DFT results

When V2CN [P4/mmm] is calculated with PBE, the formation energy is -0.8 eV/atom.
When 2H-AlP(10-10) surface (10.1 Å thick layer) is calculated with PET-OMat-S (machine-learned potential), the surface energy is 0.8 J/m2.
When PtSTe [P3m1] is calculated with PET-MAD-S 1.6 (machine-learned potential) (remark: doubtful: it relaxed to a cell whose proportions differ from the given one's by over 8%), the volume is 23 Å³/atom.
We ran PBE on a Zn-on-In substitution in a sheet of indium selenide (InSe) (1/24 substitution) (remark: doubtful: a missing or small moment may come from starting with too little spin, or none) and found that its work function is 5.3 eV.
We ran PBEsol on HfZrCN(11-20) surface [R3m] (4.9 Å thick layer) and found that its surface energy is 3.5 J/m2.
When BAlAs2 [P3m1] is calculated with PBEsol, the highest zone-centre vibration of the computed cell is 622.8 cm⁻¹.
We ran revTPSS on zinc blende InN and found that its calculated band gap is 0.0 eV. Experiment gives InN (F-43m) a band gap of 0.61 eV (zincblende, direct).
We ran PBE on Mg2SiGeO6 [Cm] and found that its formation energy is -2.3 eV/atom.
When a (100) slab of platinum nickel silicide (PtNiSi2) [Pmn21] (7.0 Å thick layer) is calculated with PBEsol (remark: doubtful: it includes the strain energy of another functional's geometry), the surface energy is 2.0 J/m2.
We ran PET-OMAD-S (machine-learned potential) on the neutral Ga vacancy in In-Ga compound InGa [Pm-3m] (supercell of 32 atoms, under gallium-rich conditions) and found that its formation energy is 0.1 eV.
When fcc Ru(111) surface (4.4 Å thick layer) is calculated with LDA (remark: doubtful: it includes the strain energy of another functional's geometry), the surface energy is 2.7 J/m2.
We ran HSE06@PBE on the (11-20) surface of InGaP2 [P3m1] (8.0 Å film) and found that its ionization potential is 5.8 eV.
We ran LDA on scandium zinc indium oxide (ScZnInO4) [R3m] and found that its electron effective mass is 0.26 m_e.
When a (110) thin film of Co (approx. thickness 9 Å, Ni instead of the outermost Co) is calculated with PBEsol, the mean distance to the nearest neighbour is 2.386 Å, the height between the outermost atoms is 7.184 Å and the distance from a replaced site to the nearest atom of the rest of the film is 2.361 Å.
We ran PET-OMAD-S (machine-learned potential) on Ga2Al3AsSb4 [Imm2] and found that its shear modulus (Hill average) is 28.76 GPa, its Young's modulus (Hill average) is 72.97 GPa, its Poisson's ratio (Hill average) is 0.269, its Vickers hardness (empirical estimate) is 4.343 GPa, its longitudinal speed of sound in a polycrystal is 4.397 km/s and its transverse speed of sound in a polycrystal is 2.473 km/s.
We ran PBEsol on zinc aluminum gallium selenide (ZnAlGaSe4) [I-4] and found that its electron effective mass is 0.16 m_e.
We ran PBEsol on the neutral Na vacancy in NaBS2 [P21/c] (32 atoms per supercell, pure elements as reference) and found that its formation energy is 3.2 eV.
When Ga2SeS [P-3m1] is calculated with HSE06@PBE, the calculated band gap is 2.0 eV.
When a F-on-Cl substitution in monoclinic KO3Cl (1/8 substitution) is calculated with PBEsol, the substitution energy is 3.7 eV.
When rock-salt BaS [Fm-3m] is calculated with MS2, the calculated widest gap near the Fermi level is 2.532 eV and the calculated gap between filled and empty levels is 2.532 eV. Measurements on it find a band gap of 3.81 eV (NaCl structure, 2 K, indirect, X-Gamma).
When a (010) slab of titanium vanadium oxide (TiVO4) [Cmmm] (13.2 Å thick layer) is calculated with r2SCAN, the magnetic moment is 0.2 μB/atom.
When In2PSb(11-20) surface [R3m] (4.4 Å thick layer) is calculated with PBE, the electron affinity is 3.6 eV.
When rock-salt InP [Fm-3m] is calculated with r2SCAN+rVV10 (remark: doubtful), the density of states within about 0.4 eV of the Fermi level is 0.441 states/eV per atom.
When the neutral As vacancy (next to 2 Al) in barium aluminum arsenide (Ba3AlAs3) [Cmce] (28-atom supercell) is calculated with PBE, the calculated widest gap near the Fermi level is 0.538 eV and the calculated gap between filled and empty levels is 0.000 eV.
We ran rev-vdW-DF2 on In substituting for Pd (next to 6 Pd and 6 Pt) in Pt5Pd3 [P2/m] (16.7% In) (remark: doubtful) and found that its density of states within about 0.4 eV of the Fermi level is 1.214 states/eV per atom.
We ran PBEsol on Si substituting for As (next to 1 Ga and 3 In) in CuPt-ordered InGaAs2 [R3m] (1 in 14) and found that its lattice constant a is 4.143 Å, its lattice constant c is 20.54 Å, its mean distance from the doped site to its 4 nearest neighbours is 2.496 Å and its change in volume per atom is -0.350 %.
We ran r2SCAN+rVV10 on a (11-20) slab of indium gallium zinc oxide (InGaZnO4) [R3m] (6.7 Å thick layer) and found that its calculated smallest direct gap is 2.210 eV. In experiments on bulk InGaZnO4 (R-3m), the band gap is 3.5 eV (single crystal).
When a Bi-on-In substitution in lanthanum indium nitride (La3InN) [P4/mmm] (doped with 25% bismuth and biaxially strained by -1.2% in the (001) plane) is calculated with PBEsol, the density of states within about 0.4 eV of the Fermi level is 0.561 states/eV per atom.
We ran rev-vdW-DF2 on W2Mo2SeSTe6 [Cm] and found that its formation energy is -0.3 eV/atom.
We ran HSE06@PBE on NaLiTaNbO6 [R3] and found that its calculated band gap is 5.1 eV.
We ran PBEsol on La2SbBi [R-3m] and found that its density of states within about 0.4 eV of the Fermi level is 0.210 states/eV per atom.
We ran PBE+D3(BJ) on a two-dimensional crystal of aluminum gallium selenide (Al3GaSe4) and found that its electron effective mass is 0.48 m_e.